DFT results

## Ga2AlN3 (Imm2)
Boltzmann equation in r2SCAN results
fractional contribution of intermode tunnelling to κ_ph at T = 300 K from the phonon Boltzmann equation in r2SCAN: 0.07 %
lattice thermal conductivity anisotropy ratio κ_max/κ_min at 300 K (BTE, r2SCAN): 1.31
lattice contribution to the thermal conductivity along the least conducting axis at 300 K, calculated by solving the BTE with the r²SCAN functional: 113.78 W/(m·K)
mean relative spectral width of the phonon modes at 300 K from Boltzmann transport theory at the r²SCAN level: 0.33 %
r2SCAN direction-averaged lattice thermal conductivity κ_L at 300 K: 126.7 W/(m·K)

## Y2Sc2Ga2O (I4/mmm)
HSE06 results
formation enthalpy: -1.4 eV per atom

## Sc2Ga2S (R-3m)
r2SCAN results
volume per atom: 20 Å³/atom

## NdCu3Ga4O12 (Im-3)
r2SCAN+U results
ρ: 6.80 g/cc
energy above the convex hull of competing phases: 32 meV atom⁻¹

## MgSeO3 (Pnma)
r2SCAN results
elastic shear modulus: 62 GPa
elastic modulus: 152 GPa

## A15 V3Co, (210) surface plane, without spin polarization
r2SCAN results
surface energy σ: 3.2 J m⁻²

## Zr3WN6 (Cmc21)
DD-RSH-CAM with spin-orbit coupling results
computed DD-RSH-CAM direct–fundamental gap difference E_g,dir − E_g: 0.34 eV

## Au3In2 (P-3m1)
r2SCAN results
transport spin polarisation P_t (negative for minority spin): 0.00 %
smallest principal plasma frequency: 6.25 eV
maximum plasma frequency over all directions: 7.17 eV
ρλ product: 12.8 10⁻¹⁶ Ω m²
resistivity–mean free path product along the most favorable axis: 11.8 10⁻¹⁶ Ω m²
resistivity times electron mean free path along the axis where the product is largest: 15.2 10⁻¹⁶ Ω m²

## CaSiTeO6 (P312)
G₀W₀@r2SCAN (with r2SCAN's spin-orbit coupling added) results
computed minimum direct band gap (G0W0+SOC): 6.90 eV
computed difference between the direct and fundamental band gaps (G0W0+SOC): 0.29 eV

## Nd4As3Te (Cmmm)
r2SCAN results
ρ(300 K): 24 μΩ-cm

## Th5SiS4 (Immm), (105) surface plane
r2SCAN results
work function φ: 2.6 eV

## strontium titanate (Amm2)
r2SCAN results
computed Kane parameter E_p for the transition across the lowest direct bandgap: 1.08 eV

## Cu2HgSnTe2S2 (C2)
r2SCAN+rVV10 results
ρ: 6.33 g/cc
energy above the convex hull of competing phases: 53 meV atom⁻¹
cohesion energy: 3.21 eV per atom
electronic density of states at the Fermi level N(E_F): 0.00 per eV per atom

## HfZn (Pm-3m)
Meep, on r2SCAN results
wire-grid PER at 365 nm: 26.5 dB
wire-grid polarizer transmittance at 365 nm: 66 %

## In2GeS (I-42d), temperature: 300, mass of: S, mass: 79.0
Boltzmann equation in r2SCAN+rVV10, with S's mass set to 79 results
average lattice thermal conductivity at 300 K (BTE, r2SCAN) with the atomic mass of one element changed: 6.70 W/(m·K)
r2SCAN Boltzmann-transport lattice thermal conductivity κ_l along the best-conducting direction at 300 K after mass substitution on one element: 6.80 W/(m·K)
κ_lat along the lowest-conductivity axis (T = 300 K, BTE, r²SCAN, mass of one atomic species changed): 6.50 W/(m·K)
ratio of κ_ph along the most conductive direction to that along the least conductive at 300 K with one element assigned a different mass (Boltzmann transport, r²SCAN meta-GGA): 1.05
isotopically pure average lattice thermal conductivity at 300 K (r2SCAN, BTE, one element's mass changed): 6.75 W/(m·K)
mean fractional linewidth ⟨Γ/ω⟩ at T = 300 K from the phonon BTE (r2SCAN, one element assigned a different mass): 1.52 %

## Hf3CuSi3 (C2/m), (113) surface
r2SCAN results
work function φ: 4.4 eV